{"formula": "amorphous Si3N4 with surface densities of 4.3 NH2 and 4.3 NH per nm²", "case": "reaction RuCpEt(CO)2 → Ru(C5H5)Et(CO)* + CO (RuCpEt(CO)2 = dicarbonyl(cyclopentadienyl)(ethyl)ruthenium) at a full inhibitor layer of acetylacetone (enol) (bound by Hacac + NH2* → C5H7O2* + NH3; 3.4 per nm²), less one molecule per cell,, 1.16 nm² supercell, gas pressure 10 Pa", "xc": "transition-state theory on optB88-vdW//r2SCAN+rVV10", "remark": "not checked against measurements; a higher saddle may lie on the way; its edge-sharing tetrahedra may be unusually reactive; no saddle was found; one patch of a glass that a learned potential made; the products lie above the transition state; the slab has a lower form; with estimated vibrations", "log10 of the net rate per site in s⁻¹ at 150 °C, ignoring competing reactions": -25.4, "log10 of the net rate per site in s⁻¹ at 250 °C, ignoring competing reactions": -21.0, "log10 of the net rate per site in s⁻¹ at 350 °C, ignoring competing reactions": -18.0}
{"formula": "bare Ru(0001) surface", "case": "reaction CoCp(CO)2 → Co(C5H5)(CO)* + CO* (CoCp(CO)2 = dicarbonyl(cyclopentadienyl)cobalt) at a full inhibitor layer of (dimethylamino)trimethylsilane (bound by SiMe3(NMe2) → SiC5H14N* + ½ H2; 1.9 per nm²), 1.57 nm² supercell, gas pressure 10 Pa", "xc": "transition-state theory on optB88-vdW//r2SCAN+rVV10", "remark": "not checked against measurements; from a constrained structure, not a true saddle; the inhibitors move aside, over an unknown barrier; the top may be a constrained point on the way into the layer; with estimated vibrations", "log10 of the net rate per site in s⁻¹ at 150 °C, ignoring competing reactions": -7.6, "log10 of the net rate per site in s⁻¹ at 250 °C, ignoring competing reactions": -6.4, "log10 of the net rate per site in s⁻¹ at 350 °C, ignoring competing reactions": -5.5}
{"formula": "amorphous SiO2 with 4.1 OH per nm²", "case": "reaction O-[C5H13O2Si]* + HfCp2Me2 → O-Hf(C5H5)2Me* + [C5H13O2Si]Me (HfCp2Me2 = bis(cyclopentadienyl)dimethylhafnium) at a full inhibitor layer of trimethoxy(propyl)silane (bound by Si(nPr)(OMe)3 + H* → SiC5H13O2* + CH4O; 2.8 per nm²), 1.45 nm² cell, gas at 10 Pa", "xc": "transition-state theory on r2SCAN+rVV10", "remark": "not checked against measurements; from a constrained structure, not a true saddle; one patch of a glass that a learned potential made; the final products' energy is unknown; the slab has a lower form; with estimated vibrations", "log10 of the net rate per site in s⁻¹ at 150 °C, ignoring competing reactions": -33.7, "log10 of the net rate per site in s⁻¹ at 250 °C, ignoring competing reactions": -27.6, "log10 of the net rate per site in s⁻¹ at 350 °C, ignoring competing reactions": -23.5}
{"formula": "bare W(110) surface", "case": "reaction HfCp(NMe2)3 → Hf(C5H5)(NMe2)2* + NMe2* (HfCp(NMe2)3 = (cyclopentadienyl)tris(dimethylamido)hafnium) at a full inhibitor layer of ethanethiol (bound by EtSH → C2H5S* + ½ H2; 6.1 per nm²), 1.48 nm² supercell, gas pressure 10 Pa", "xc": "transition-state theory on optB88-vdW//r2SCAN+rVV10", "remark": "not checked against measurements; from a constrained structure, not a true saddle; the final products' energy is unknown; with estimated vibrations", "log10 of the net rate per site in s⁻¹ at 150 °C, ignoring competing reactions": -68.1, "log10 of the net rate per site in s⁻¹ at 250 °C, ignoring competing reactions": -56.5, "log10 of the net rate per site in s⁻¹ at 350 °C, ignoring competing reactions": -48.5}